Simulation summary

Within r²SCAN, NTa in Fm-3m (tensile loading in the [110] direction, uniaxial stress state) (remark: in r2SCAN the structure is unstable, or nearly so, even before it's strained) is found to have an ε_trans (⊥ load, ⊥ [001]) at ε_axial = +1% of -0.8 %, an ε_trans (⊥ load, ⊥ [001]) at ε_axial = +2.5% of -1.9 %, an ε_trans (⊥ load, ⊥ [001]) at ε_axial = +5% of -3.5 %, an ε_trans (⊥ load, ⊥ [001]) at ε_axial = +6.2% of -4.2 %, an ε_trans (⊥ load, ⊥ [001]) at ε_axial = +6.9% of -4.7 % and an ε_trans (⊥ load, ⊥ [001]) at ε_axial = +7.2% of -4.9 %.
Within r²SCAN, an ordered alloy with Bi substituting for 1 of 16 Si atoms in Si in Fd-3m (neutral Si15Bi supercell, space group F-43m, uniaxial tension along [111], all other stress components relaxed) is found to have a lateral strain ε_lat parallel to [1-10] at 15% axial extension of -2.0 %, a lateral strain ε_lat parallel to [1-10] at 16% axial extension of -2.0 %, a lateral strain ε_lat parallel to [1-10] at 17.5% axial extension of -2.0 % and a lateral strain ε_lat parallel to [1-10] at 20% axial extension of -2.0 %.
An ordered alloy with Sb substituting for 1 of 8 N atoms in AlN in P63mc (WZ structure, P3m1 Al8N7Sb cell, charge state q = 0, tension ∥ [0001], other σ_ij = 0) was studied in r²SCAN, where its ε_trans (⊥ load, ⊥ [2-1-10]) at ε_axial = +10% equals -1.5 %.
Within r²SCAN, NiAl in Pm-3m (in tension along [211], other stresses relaxed) is found to have a lateral strain ε_lat parallel to [01-1] at 15% axial extension of -7.8 %, a lateral strain ε_lat parallel to [01-1] at 17.5% axial extension of -9.1 %, a lateral strain ε_lat parallel to [01-1] at 18.1% axial extension of -9.5 %, a lateral strain ε_lat parallel to [01-1] at 18.8% axial extension of -9.9 %, a lateral strain ε_lat parallel to [01-1] at 20% axial extension of -10.7 % and a lateral strain ε_lat parallel to [01-1] at 21.3% axial extension of -11.6 %.